{"compound": "the gas-phase reaction Al(NHMe)3 → Al(NHMe)2 + NHMe", "method": "a collision-limit estimate on CCSD(T)//PBE0-D3(BJ)", "remark": "not checked against measurements", "log10 of the upper-bound first-order rate constant (s⁻¹) in the high-pressure limit at 200 °C": -25.9, "log10 of the upper-bound first-order rate constant (s⁻¹) in the high-pressure limit at 300 °C": -18.0, "log10 of the upper-bound first-order rate constant (s⁻¹) in the high-pressure limit at 400 °C": -12.5}
{"compound": "bixbyite indium sesquioxide", "space_group": "Ia3̄", "system": "substitutional nickel on the indium site (Ni_In), on the In site with 6 O neighbours at a mean 2.18 Å, net spin 1 μB at charge 0 and 2 μB at charge -1", "method": "DD-r2SCAN + one-dimensional multiphonon theory with HSE06 coupling", "remark": "such values missed their lab check badly, and real capture can be far faster", "electron capture cross section by direct multiphonon emission at 300 K for the defect in charge state 0 [cm²]": 6.6e-17}
{"compound": "elementary step CH₃CH* + O* → CH₂CH* + OH* on Cu(111)", "method": "RPBE//rev-vdW-DF2", "remark": "not checked against measurements", "reaction energy with each species adsorbed separately [eV]": -0.30}
{"compound": "reduced-density amorphous InGaZnO₄ (ρ = 4.75 g cm⁻³)", "system": "O atom (neighbours Zn at 1.83 Å (which has 3 O), Zn at 1.94 Å (4 O), In at 2.03 Å (5 O)), defect-free, quenched sample 2, 1 eV broadening, energy scale calibrated to ZnO's measured peak", "method": "r2SCAN with half a core hole", "remark": "not checked against measurements; a learned potential made the glass", "σ_peak (O K-edge absorption, 1st of 2 peaks) [Mb]": 0.79, "O K-edge absorption cross section at the 2nd of 2 peaks [Mb]": 0.96}
{"compound": "α-cristobalite SiO2(101) with 4.9 single silanols per nm²", "system": "etch step (*O)3SiF + CF4(g) → (*O)2SiF2 + *OCF3 (CF4 breaking the Si-O back bond), 1.63 nm² cell", "method": "HSE06-D3(BJ)//r2SCAN+rVV10", "remark": "not checked against measurements", "pre-reaction adsorption energy (negative = favorable) [eV]": -0.15, "reaction energy ΔEr (product relative to isolated reactants) [eV]": 0.53}
{"compound": "gas-phase dissociation SiCl3(OPh) → SiCl3 + OPh", "method": "r2SCAN-D4//ωB97X-D3(BJ)", "remark": "not checked against measurements", "energy required to break the bond at T = 0 K [eV]": 3.86}
{"compound": "the aqueous equilibrium [MoO2(OH)2(H2O)] + C2H4O2 ⇌ [MoO2(C2H3O2)(OH)(H2O)2]", "system": "ligand, in any protonation state: acetate", "method": "r2SCAN-D4/SMD//B3LYP-D4 with 12 explicit outer waters", "remark": "not checked against measurements, and ωB97M-V/SMD's mean absolute error on binding constants is 1.8 log units", "log_10 K (25 °C)": 3.6}
{"compound": "β-Ga2O3", "space_group": "C2/m", "system": "N on O's site next to a vacancy of Ga, charge +4, at a 4-fold site of Ga and a 4-fold site of O, C1 but nearly Cs symmetry", "method": "r²SCAN", "average distance between the defect N atom and 3 neighboring O atoms [angstrom]": 1.255, "total spin magnetic moment [Bohr magnetons]": 0}
{"compound": "Ru(0001) with one fcc-bound H atom per top-layer Ru atom", "system": "N atom (bonded to 2 C and Hf; N-C 1.45 Å, N-Hf 2.14 Å) of intact adsorbed Hf(NMe2)4, coverage 0.99 per nm²", "method": "RPBE ΔSCF on r2SCAN+rVV10 geometries", "remark": "its lab check passed, but had no case like this; partly dissociated, with a bond stretched by over 18%; a bond of the surface opens", "N 1s core-level binding energy (CLBE, Fermi-level reference, aligned to one measured peak) [eV]": 397.26}
{"compound": "gas-phase dissociation TeMe2⁺ → TeMe + CH3⁺", "method": "ωB97M-V//ωB97X-D3(BJ)", "remark": "not checked against measurements", "0 K dissociation energy [eV]": 4.15}
{"compound": "hydrogenated amorphous silicon, with 10% H (modelled as H12Si108)", "system": "one H2O molecule, at one cell's bottleneck, centred 0.65 Å from the nearest atom of the undisturbed glass, closest contact H to H 1.57 Å", "method": "transition-state theory on r2SCAN+rVV10", "remark": "not checked against measurements; a learned potential made the glass; may hold only below about 10^4 Pa; for the intact gas, which may also react with the glass; what the saddle joins is unconfirmed; uncertain by an order of magnitude or more; a real film may be far more permeable", "log₁₀[P/(mol m⁻¹ s⁻¹ Pa⁻¹)] (that cell, dilute gas, 25 °C)": -39.3}
{"compound": "single Cu atom adsorbed on Rh(110)", "method": "GGA-PBEsol", "shortest distance to an Rh atom at the transition state of the lowest-barrier hop [angstrom]": 2.38, "elevation above the unadsorbed surface's outermost atom at the activated state of the easiest hop [angstrom]": 1.21, "Bader charge at the saddle point of the lowest-barrier hop [e]": 0.14, "absolute Hirshfeld spin moment of the adatom at the saddle point of the easiest hop [Bohr magnetons]": 0.00}
{"compound": "aqueous Sn(OH)₃-OSn(OH)₃ + F⁻ reaction (Sn–O cleavage, SnO₂ cluster model)", "system": "3 further explicit waters, etchant at 1 mol/L, an alternative to the lowest path found, a path on which the metal first binds the new group", "method": "LC-ωPBE-D3(BJ)/SMD//B3LYP-D4", "remark": "this method missed its lab check; the metal has fewer neighbors than in many solids, so may react far more easily than its film; the metal may hold too few waters; ωB97M-V's barriers on metals are below measured ones; forms with a further bridge, which can be much lower, were left out", "Gibbs free energy barrier at 25 °C (largest rise from the reactants or any preceding minimum) [kJ/mol]": 49.7}
{"compound": "gas-phase ion-pair formation e⁻ + NbO(OMe)3 → Nb(OMe)3⁺ + O⁻ + e⁻", "method": "ωB97M-V//ωB97X-D3(BJ)", "remark": "not checked against measurements", "Eth (thermochemical, 0 K) [eV]": 11.83}
{"compound": "inward migration of O at the Al₃Ti(110) surface with Al termination", "system": "1.4 O atoms/nm², from its most stable site on the surface to that up to 2.15 Å deep", "method": "rev-vdW-DF2", "remark": "not checked against measurements", "Ea (overall, without ZPE) [eV]": 1.66, "ΔE_ZPE (transition state minus initial state) [eV]": -0.02, "attempt frequency at 300 °C [s⁻¹]": 6.2e+12}
{"compound": "amorphous In-Ga-Zn oxide (In:Ga:Zn = 3:1:1)", "system": "O atom (bonded to 4 In; 3.29 Å from the defect) at interstitial H (charge -1; as a hydroxyl; nearest metals In at 2.6 Å, In at 2.6 Å, In at 3.2 Å, Ga at 3.3 Å and Zn at 3.7 Å)", "method": "HSE06 on r2SCAN geometries", "remark": "such values missed their lab check; a learned potential made the glass; metals trap two of the electrons, and in HSE06 such forms are almost never as stable as charge +1", "¹⁷O C_Q [MHz]": 1.90}